Computed values

| formula | space group | system | theory | remark | result |
|---|---|---|---|---|---|
| the reaction Hf(CH3O)(MeCp)2(CH2)* → Hf(CH3O)(MeCp)2* + CH2* on Si-terminated HfSi(210) (axes b < c < a) | - | - | RPBE//rev-vdW-DF2 | - | ETS − EIS, with the adsorbed reactant as initial state 1.10 eV |
| breaking of the silicon–oxygen bond of Si(OSiH3)3-OH, a cluster mimicking SiO2, by the F⁻ anion with the NH4⁺ cation in water | - | 3 further explicit waters, etchant at 1 mol/L, its parts already together, associative path | ωB97M-V/SMD//B3LYP-D4 | this method missed its lab check | Gibbs free energy barrier at 25 °C (largest rise from the reactants or any preceding minimum) 58.0 kJ mol⁻¹; log10(k_Eyring/s⁻¹) per bond at 25 °C with 1 mol/L pre-associated etchant 2.6 |
| a 2-atom Pd cluster on β-Si3N4(10-10) with 4.5 NH2 and 4.5 NH per nm² | - | lowest form found, unreacted with the surface | HSE06+D3(BJ)//r2SCAN+rVV10 | the same calculation in r2SCAN+rVV10 missed its lab check; may include a change of the surface itself | cluster binding energy per atom vs. separated adatoms on the surface (positive = bound) 0.14 eV; single-atom removal energy, referenced to an isolated adatom on the surface 0.27 eV |
| SiHCl3 adsorbed on Si-terminated tetragonal MoSi2(112) precovered with 8.1 CO per nm² | - | 1.24 nm² cell | rev-vdW-DF2 | the surface itself rearranges; the layer rearranges into a lower form than its reference; an adsorbed state may be short-lived; the layer has a lower arrangement that the search missed; may include a further rebuilding of the surface | maximum Cl–Si bond distance in the adsorbate 2.06 angstrom; Si-H bond length of the adsorbed species 1.47 angstrom |
| formation of [Mo(C2H6O7P2)(H2O)4]⁺ from [Mo(H2O)6]³⁺ and C2H6O7P2²⁻ in aqueous solution with release of 2 H2O | - | ligand, in any protonation state: 1-hydroxyethane-1,1-diphosphonate | ωB97M-V/C-PCM//B3LYP-D4 with no outer waters | the same calculation in ωB97M-V/SMD missed its lab check | log10 of the association constant at 25 °C 37.5 |
| O-vacancy defect in an a-In-Si-O film composition of In:Si = 5:1 (atomic) | - | - | HSE06 (relaxed in HSE06) | a learned potential made the glass; not checked against measurements; the RPA puts such levels lower in energy; leaves out sites that trap nothing; some of its traps are shallow in r2SCAN, and may ionise in a larger cell | standard deviation among sites of the thermodynamic charge transition level (+2/0) 0.53 eV; standard deviation of the (+2/0) charge transition level over sites, after any downhill hop in each charge state 0.46 eV; standard deviation among sites of the +2/0 charge transition level, both charge states confined to one site 0.54 eV |
| [Ge(C2H4O2)(OH)4]²⁻ dianion in the aqueous phase | - | octahedral, singlet, ligand bound by 2 alcohol O; ligand, in any protonation state: ethylene glycol | ωB97M-V/SMD//B3LYP-D4 with no outer waters | - | HOMO energy level (E_HOMO) -8.872 eV; lowest unoccupied molecular orbital (LUMO) energy (state may be diffuse) 0.976 eV; continuum-model energy of solvation -923.3 kJ mol⁻¹; dipole moment about the center of mass 4.91 D |
| (001)-(2×1) surface of Ge, clean away from the reaction site | - | reaction GeCl3* → GeCl2* + Cl* (decomposition of an adsorbed fragment; the group's Cl moves to a surface Ge atom that is two bonds from its site, and its Ge atom bonds to a surface Ge atom that is two bonds from its site) at the two atoms of one dimer (Ge-GeCl3 and Ge-Cl), 2.56 nm² cell | HSE06-D3(BJ)//r2SCAN+rVV10 | r2SCAN+rVV10 missed its lab check on barriers; a higher saddle may lie on the way; a state with two lone dangling bonds may have a lower, spin-polarized form; other bonds change too | activation barrier 1.05 eV; reverse barrier 1.04 eV |
| amorphous indium gallium zinc oxide with an atomic ratio of In:Ga:Zn = 2:1:3 | - | O atom (bonded to 2 In and 2 Zn; 3.93 Å from the defect) at an O vacancy (charge +2; the missing O was bonded to 2 In and 1 Zn; nearest metals Zn at 2.3 Å, In at 2.3 Å, In at 2.8 Å, In at 3.1 Å and In at 3.2 Å) | r2SCAN | not checked against measurements; a learned potential made the glass; without the cell's charged background, about 0.2 eV higher per unit of positive charge; with the core hole its sign may differ | O 1s BE shift (initial state only) vs. mean O BE of the defect-free film 0.12 eV; initial-state O 1s core-level binding energy shift relative to the same atom in the defect-free structure -0.04 eV |
| monoclinic hafnium dioxide | - | C dopant on an O site neighboring a Ca dopant on a Hf site, in its lowest form at each charge | DD-r2SCAN | the pair may not be bound; the supercell may bias an open shell's anisotropy; not checked against measurements | rate of change of the formation energy with equibiaxial tensile strain in (001), charge -3, Fermi level at the top of the valence band -360 meV/%; ∂E_form/∂ε for [100] uniaxial loading with free lateral relaxation, tensile strain positive, charge -3, Fermi energy at the VBM -214 meV/% |
| amorphous In-Ga-Zn oxide (In:Ga:Zn = 2:1:2) | - | In atom (bonded to 6 O; to 5 O without the defect; 3.92 Å from the defect) at an O vacancy (charge 0; the missing O was bonded to 2 In and 1 Zn; nearest metals In at 1.9 Å, Zn at 2.3 Å, Zn at 2.6 Å, In at 2.7 Å and Zn at 3.2 Å) | r2SCAN | not checked against measurements; a learned potential made the glass; it may ionize in a larger cell; with the core hole its sign may differ | In 1s BE shift (initial state only) vs. mean In BE of the defect-free film -0.19 eV; initial-state In 1s core-level binding energy shift relative to the same atom in the defect-free structure -0.34 eV |
| pristine Co(0001) | - | surface Co atom (bonded to 9 Co, and to Cl and Zr of the adsorbate; 0.1 Å above the adsorbate-free surface's top heavy atom; one of 2 alike) beside intact adsorbed ZrCl4, coverage 1.19 per nm² | r2SCAN ΔSCF on r2SCAN+rVV10 geometries | its lab check passed, but had no case like this; about the mean of a spin-split line | cobalt 2p3/2 core-electron binding energy shift (ΔCEBE) from the same level in the substrate -0.12 eV; Co 2p3/2 initial-state shift vs. the substrate line -0.12 eV; final-state term of ΔEB(Co 2p3/2) relative to the substrate peak 0.00 eV |
| V_N–F complex near the Si3N4/polar GaN interface | - | 6.0 Å into the GaN from interface 2, the N face, (000-1), of GaN against Si3N4 | HSE06 | one site in one model; not checked against measurements | fluorine binding energy relative to the interstitial 4.9 Å inside GaN, with the Fermi level at the valence band maximum of GaN (positive if bound) 4.97 eV; F binding energy, interstitial reference 4.9 Å into the GaN (positive = bound), EF at the GaN midgap 4.62 eV; dissociation energy to interstitial F 4.9 Å inside the GaN, Fermi level at the bottom of the GaN conduction band 2.48 eV |
| triply O-backbonded Ge dangling bond near the interface of nitrogen-incorporated GeO2 on Ge(001) | - | 5.1 Å into the amorphous GeO2 from interface 1, total charge 0, reaction: Ge• + HCl → Ge-Cl + H | HISS | one path at one site in one model; the released atom ends up bonded, not free; not checked against measurements | EIS relative to neutral DB + HCl(g) 0.45 eV; TS energy referenced to the separated reactants, neutral dangling bond and gas-phase HCl 1.37 eV; final-state energy relative to the isolated neutral dangling bond and gas-phase HCl 0.06 eV |
| SH-treated Ga dangling bond (N3 back-bonded) near the SiO2/Al0.25Ga0.75N interface on the polar faces | - | 0.6 Å into the Al0.25Ga0.75N from interface 1, the metal face, (0001), of Al0.25Ga0.75N against SiO2 | TASK | one site in one model; a lower structure may be missing; the passivant also bonds to other atoms; the passivant doesn't stay bonded at the defect; the defect moves or rebonds away from this site; its depth differs with its charge; the same calculation in HSE06 missed its lab check | trap energy ET − EV for the +2/+1 transition, with respect to the Al0.25Ga0.75N valence band 0.42 eV |
| Os2Al3 | I4/mmm | freestanding 1.42-nm-thick (001)-oriented thin film, 10 atomic layers, both faces Al-terminated and cut 1.26 Å above the next Os layer | r2SCAN | this method missed its lab check on elements' work functions | work function Φ 3.23 eV |
| wurtzite GaN | P63mc | Al on Ga's site next to Li on Ga's site, charge -1, spin 1/2, about C1 symmetry, nucleus: N with 3 Ga at 1.94 Å, with the most spin | PBEsol on HSE06 geometries | - | isotropic part of the nitrogen-14 hyperfine tensor 17.6 MHz; dipolar hyperfine coupling T of ¹⁴N (A∥ = A_iso + 2T) 24.8 MHz; ¹⁴N quadrupole coupling constant e²qQ/h 2.07 MHz; ∫(ρ↑ − ρ↓) dV over the atom's Voronoi cell 0.538 electrons |
| amorphous In-Zn oxide (In:Zn = 1:3) | - | O atom (bonded to 2 In and 1 Zn; 3.57 Å from the defect) at an O vacancy (charge 0; the missing O was bonded to 3 In and 1 Zn; nearest metals In at 1.8 Å, In at 2.0 Å, Zn at 2.5 Å, In at 2.7 Å and In at 3.5 Å) | r2SCAN | such values missed their lab check; a learned potential made the glass; it may ionize in a larger cell | ¹⁷O quadrupolar coupling constant C_Q 4.89 MHz; asymmetry ηQ of the quadrupole coupling tensor 0.18 |
| Si(100)-(2×1), with one F on each dimer atom | - | surface Si atom (bonded to F and 3 Si, and to N of the adsorbate; 1.2 Å below the adsorbate-free surface's top heavy atom) beside intact adsorbed HfCp(NMe2)3, coverage 0.85 per nm² | r2SCAN+rVV10 | partly dissociated, with a bond stretched by over 18%; at best metastable, as a reacted form is lower | Si–F bond length 1.91 angstrom; min. Si-Si bond distance 2.38 angstrom; d_max(Si–Si) 2.50 angstrom; Si–N(ads) bond length 1.85 angstrom |
| gas-phase oxygen transfer WCp2 + N2O → WOCp2 + N2 | - | - | PW6B95-D3(BJ)//ωB97X-D3(BJ) | the same calculation in ωB97M-V missed its lab check on transition metals' reaction enthalpies; strong spin-orbit coupling is left out | ΔH of reaction at 298 K -408.7 kJ mol⁻¹ |
| product complex of the gas-phase protolysis RuOF4 + HN(CH3)2 → RuO(N(CH3)2)F3 + HF | - | singlet | ωB97X-D3(BJ) | - | H-F internuclear distance for the bond formed in going from reactants to products 0.94 angstrom; Mayer bond order of the new H–F bond made by the reaction 0.92 |
| corundum (aluminium oxide) | - | interstitial Co, charge +1, 2 unpaired electrons, no free-carrier scattering, 1e20 defects/cm³ | PBEsol (partly with r2SCAN force constants) + T-matrix and Boltzmann transport | the same calculation in r2SCAN missed its lab check on dopants that give free carriers; the defect's scattering is probably a little low; leaves out scattering by the defect's spin or reorientation | phonon thermal conductivity normal to the c-axis at 300 K 27.8 W/(m·K); phonon thermal conductivity parallel to the c-axis at T = 300 K 28.5 W/(m·K) |
| O-vacancy center near the interface of a nitrided SiO2 gate dielectric on polar-oriented 4H-SiC | - | 0.6 Å into the amorphous SiO2 from interface 2, the C face, (000-1), of 4H-SiC against nitrided SiO2, total charge +1, reaction: among the atoms of Si-H-C, a step that breaks C-H and forms C-Si and O-H | r2SCAN | one path at one site in one model; the products have a lower arrangement; not checked against measurements | ΔE_rxn -0.63 eV |
| a-InGaO (In:Ga = 2:1) | - | O atom (bonded to 1 In and 2 Ga; 3.42 Å from the defect) at an O vacancy (charge +2; the missing O was bonded to 2 In and 2 Ga; nearest metals Ga at 2.3 Å, Ga at 2.3 Å, In at 2.4 Å, In at 2.4 Å and In at 3.6 Å) | r2SCAN | not checked against measurements; a learned potential made the glass; without the cell's charged background, about 0.2 eV higher per unit of positive charge; with the core hole its sign may differ | O 1s BE shift (initial state only) vs. mean O BE of the defect-free film 0.64 eV; initial-state O 1s core-level binding energy shift relative to the same atom in the defect-free structure 0.37 eV |
| supported Bi_3 cluster on bare WC(0001), W-terminated | - | lowest flat-lying form | r2SCAN+rVV10 | - | min. d(Bi–Bi), intracluster 3.55 angstrom; shortest bond length to surface W 2.82 angstrom; net Bader charge of the cluster -0.57 e; total Hirshfeld spin moment of the cluster 0.0 Bohr magnetons; energy to detach the cluster from the support with its shape held frozen (positive if bound) 10.88 eV |
| alpha-quartz silicon dioxide | - | C dopant on an O site neighboring interstitial Na, charge 0, spin 1/2, about C1 symmetry, nucleus: Si with 3 O at 1.60 to 1.65 Å and 1 C at 1.85 Å, part of the defect, 1.85 Å from the atom with the most spin | PBEsol on HSE06 geometries | the isotropic part lacks core polarization | isotropic HFCC of ²⁹Si 37.6 MHz; anisotropic ²⁹Si hyperfine constant b (A∥ = a + 2b) -1.20 MHz |
| zinc-blende gallium(III) arsenide | - | S dopant on an As site neighboring a Si dopant on a Ga site, charge 0, C3v symmetry, atom: the defect's S, with 3 Ga as neighbours | r2SCAN | - | highest single-atom vibrational wavenumber with all other atoms frozen 300 cm^-1; single-atom vibrational frequency along the axis of intermediate stiffness with all other atoms frozen 299 cm^-1; lowest vibrational wavenumber from the single-atom partial Hessian (all other atoms frozen) 129 cm^-1 |
| boron nitride (BN) | P6_3mc | wurtzite structure, in tension along [0001], other stresses relaxed | r2SCAN | - | frequency of the softest non-translational phonon mode in a small supercell under 7.5% tensile strain (negative values denote imaginary modes) 9.71 THz |
| Pd_i in amorphous W2C | - | relaxed from the largest voids, mean over sites | PBEsol on r2SCAN geometries | the same calculation in r2SCAN missed its lab check; a learned potential made the glass; the glass settled further at some sites; an estimate, as the glass settled further at some sites; single hops understate the barrier to diffusion | E_sol at the saddle point of the easiest hop, referenced to bulk Pd 2.68 eV |
| bare anatase TiO2 (101) slab | - | reaction Ti(acnac)* + Hacnac(g) → Ti(acnac)2* + H* (on O) (acnac = 4-iminopent-2-en-2-olate) at a top Ti atom (originally bonded to 5 O), 1.55 nm² cell | RPBE//r2SCAN+rVV10 | not checked against measurements; a state may be metastable; crowded by its periodic images; the last uptake includes an O atom's return to its site | ligand uptake energy (negative = exothermic) 0.19 eV |
| zinc-blende GaP | F-43m | Sr on Ga's site | HSE06 | not checked against measurements | ZPL energy for electron capture by the 0 charge state 1.56 eV; dFC (electron capture, initial charge state 0) 0.37 eV; average phonon energy for electron capture in charge state 0 28 meV; classical ΔEb for nonradiative electron capture at charge 0 0.98 eV; Eem (radiative e⁻ capture, initial charge 0) 1.20 eV; full width at half maximum of the emission band at 300 K for electron capture at charge 0 0.34 eV |
| V_O near the SiO2/Ge(001) interface | - | 0.5 Å into the amorphous SiO2 from interface 1, total charge +1, reaction: Si-H-Ge → Si-Ge + H on a nearby anion | HSE06 + transition-state theory with a kT/h prefactor | one path at one site in one model; not checked against measurements | log10(kf/s⁻¹) with zero-point energy correction at 125 °C -8.1; log10(kf/s⁻¹) with zero-point energy correction at 400 °C 0.7 |